DFT results

- interstitial Ga near the interface of amorphous SiO₂ on amorphous InGaZnO₄ (model 2), 0.5 Å into the amorphous InGaZnO4 from interface 2, bonded to 5 O at charge +3, bonded to 1 In + 3 O at charge +1: TASK (remark: one site in one model; the glass itself may hold the carrier; includes a wider rearrangement of the stack; the defect moves or rebonds away from this site; not converged with the cell's size; its depth differs with its charge; the same calculation in HSE06 missed its lab check) transition level above valence band of amorphous InGaZnO4 (+3/+1) 2.07 eV